Compound	Symmetry	System	Method	Remark	Total magnetic moment per atom [μB per atom]	measured
FeCoB	Fmmm	-	DFT-LDA	-	0.92	-
Fe	I4/mmm	under biaxial strain of -1% in the (100) plane	DFT (PBEsol)	-	0.00	Fe (bct, I4/mmm): saturation moment per atom 2.2 μB (40 K, 0.8 nm film on MgO(001), Au capped, polarised neutron reflection)
Cr2OSe	R-3m	-	DFT (PBE)	-	1.87	-
RuCo	Pm-3m	-	BLYP	-	0.82	-
IrCo2	P3m1	under an applied pressure of 3 GPa	DFT (PBE)	-	0.00	-
CaVFeO4	Pnma	-	r2SCAN meta-GGA	-	0.00	-
CuCoNi	I4mm	-	DFT (PBEsol)	doubtful	0.72	-
EuFe6Co6B6	R-3m	-	PBE+U	-	0.37	-
Ta6Mn16Si7	R-3m	-	DFT (PBE)	-	0.13	-
Mn2IrPd	C2/m	under biaxial strain of -1% in the (001) plane	DFT (PBE)	-	0.00	-
SrNi2S3O9	P21	-	PBE+U	-	0.00	-
MgNiCr4O8	F-43m	(111) plane strained biaxially by +3.6%, remaining dimensions unchanged	DFT-LDA	-	0.91	-
BaLaFe2O6	Fm-3m	antiferromagnetic order between adjacent (111) planes	DFT (PBEsol)	-	0.00	-
BaSrRuPbO6	I-4	-	r2SCAN meta-GGA	-	0.25	-
Ba4HfV3O12	Cmmm	-	PBE+U	-	0.15	-
Sc2Mn2N3Cl3	P-6m2	-	DFT (PBE)	-	0.69	-